First-principles data

SiH2(NHtBu)2 adsorbed on hydroxylated rutile SnO2(110), with 4.7 terminal OH and 4.7 bridging OH per nm², coverage 0.58 per nm², reacted: its Si on 1 O, rearranged, and in the adsorbate 1 Si-H bond opened and 1 N-H bond formed, and in the surface 1 O-H bond opened and 1 O-H bond formed
functional: r2SCAN+rVV10
remark: not checked against measurements; electrons probably enter the slab's conduction band, so it's sensitive to the cell and method; depends on the slab's thickness; other products may be lower
reactive adsorption energy from the gas (negative if exothermic): -2.09 eV

polar Pca2_1 Hf0.5Zr0.5O2(001) slab between the (110) faces of two tungsten electrodes shorted together, 8 cation monolayers, ordered alloy, bcc W electrodes strained to the film's in-plane lattice, abrupt single-domain, P up relative to a cubic fluorite reference, one O added between cation planes 1 and 2 numbered from the bottom, 1 per 79 Å², neutral supercell
functional: RPBE on r2SCAN+rVV10 geometries
remark: not checked against measurements
formation energy of the added O (relative to O2 at 0 K, uncorrected): -0.57 eV